interstitial H near the interface of SiO2 on Si(001) under 1.5% biaxial tension (0.4 Å into the amorphous SiO2 from interface 1, bonded to 1 Si at charge +1, bonded to 1 H at charge -1) was studied in HISS (remark: one site in one model; shallow levels aren't counted; includes a wider rearrangement of the stack), where its Fermi-level-independent charge state within the band gap of Si equals 1 e. Random substitution of zirconium by silicon in orthorhombic ZrSi in Cmcm (Zr-site fraction 12%, overall site fraction 6.2/100, no phonons, direction-averaged) was studied in LDA + Kubo-Greenwood on PBEsol geometries (remark: not checked against measurements; many defects may have changed form on relaxing; not fully relaxed), where its ρ_res equals 147 μΩ·cm and its residual electrical resistivity normalized by defect concentration equals 24 μΩ cm per % of sites. Within r²SCAN ΔSCF on r²SCAN+rVV10 geometries, a C atom (in C10H24MoN3; bonded to 3 H and C; one of 6 alike) of the adsorbed product of the step Si-H* + Mo(NtBu)2(NMe2)2 → Si-Mo(NtBu)2(NMe2)* + HNMe2 on Si(100)-(2×1) with the dangling bond of every dimer atom saturated by one H (0.85 nm⁻² coverage) (remark: its lab check passed, but had no case like this; the product may have lower forms) is found to have a C 1s binding energy (referenced to the vacuum level of the adsorbate-free surface, calibrated to one measured line) of 289.54 eV. Within ωB97X-D3(BJ), gaseous VMe2 (name: dimethylvanadium) is found to have an E_ZPE of 1.835 eV. Within transition-state theory on ωB97M-V//r²SCAN+rVV10, the reaction SiCl2(g) + Cl* → SiCl3* (insertion in a surface bond) at a surface Si atom on Si(001)-(2×1):Cl with a single Ge atom directly beneath the reaction site (2.36 nm² slab cell) (remark: not checked against measurements) is found to have a log10 of the surface reaction rate constant in s⁻¹, starting from the adsorbed state, at 800 °C of 9.0. The reaction O-H* + HfCl4 → O-HfCl3* + HCl at a full inhibitor layer of butyl(dimethylamino)dimethylsilane (bound by SiMe2(nBu)(NMe2) + H* → SiC6H15* + C2H7N; 2.1 per nm²), less one molecule per cell, on amorphous SiO2 surface with an OH density of 4.1 nm⁻² (1.45 nm² supercell, gas pressure 10 Pa) was studied in transition-state theory on r²SCAN+rVV10 (remark: not checked against measurements; one patch of a glass that a learned potential made; the slab has a lower form; with estimated vibrations), where its Arrhenius activation energy for reaction from the adsorbed state (250 °C) equals 0.57 eV, its log10 of the prefactor of the reaction from the adsorbed state in s⁻¹ at 250 °C equals 13.1, its log k (base 10, k in s⁻¹) for the surface reaction from the adsorbed state at 250 °C equals 7.6, its log10 of the rate constant of the reverse reaction in s⁻¹ at 250 °C equals 10.2 and its log10 of the reaction probability at 250 °C equals -1.2. B on Si's site next to a vacancy of N in beta-Si3N4 in P63/m (charge 0, Cs symmetry) was studied in PBEsol at r²SCAN's lattice, where its ⟨d(B–N)⟩ over 3 N neighbors of the defect B equals 1.487 Å. Within LAK, substitutional aluminum on the hafnium site in a monoclinic HfO2(010) capacitor with two W(110) electrodes and 5.6 extra oxygen atoms per square nanometer (in m-HfO2, 3.0 Å from the outermost atomic plane of the electrode at interface 1, coordinated by 6 O, 9.4×10¹³ cm⁻²) (remark: one site in one model; not checked against measurements) is found to have a formation energy at the electrode's Fermi level, against fcc Al and hcp Hf of 1.69 eV. Within HSE06-D3(BJ)//r²SCAN+rVV10, the reaction Ru(tmm)(CO)3 → Ru(tmm)(CO)2* + CO (Ru(tmm)(CO)3 = tricarbonyl(trimethylenemethane)ruthenium) at a full inhibitor layer of acetic acid (bound by AcOH + OH* → C2H3O2* + H2O; 4.1 per nm²) on amorphous MoO3 with 4.1 OH per nm² (a model of molybdenum's native oxide) (1.46 nm² cell) (remark: not checked against measurements; a structure isn't fully relaxed; one patch of a glass that a learned potential made; the reference layer relaxed to a lower form) is found to have a reaction energy before product desorption, relative to the separated reactants of 0.63 eV and a net reaction energy with reactants and products at infinite separation of 0.84 eV. the transition state of the gas-phase ligand exchange Ir(C2H4)2Cp + AlCl3 → Ir(C2H4)2Cl + AlCpCl2 (2-step reaction in the singlet state, step 1) was studied in ωB97X-D3(BJ), where its imaginary-mode wavenumber (magnitude) equals 124 cm⁻¹ and its Hirshfeld partial charge summed over the first reactant's atoms equals 0.38 e. An In atom (bonded to 5 O at 2.12 to 2.24 Å) in amorphous In-Zn mixed oxide with a molar In-to-Zn ratio of 1:3 (undefected host, quenched structure no. 4) was studied in HSE06 on r²SCAN geometries (remark: such values missed their lab check, which had only other elements; a learned potential made the glass; the sign means little, as η is near 1), where its ¹¹⁵In nuclear quadrupole coupling constant (C_Q) equals -170 MHz. Within HSE06 on r²SCAN+rVV10 geometries, an isolated slab with 6 metal-atom layers built from bulk P21/c ZrO2 in the (001) orientation (each surface carrying 1 added HF per 27 Å²) (remark: not checked against measurements) is found to have a surface energy (mean of both faces, relative to the crystal and free HF at 0 K) of 0.1 J m⁻², a relative energy ΔE taking the bulk m-phase (P21/c) and isolated HF at 0 K as zero of 30.5 meV per cation and an integral adsorption energy per HF, starting from the uncovered film (negative for exothermic uptake) of -2.290 eV.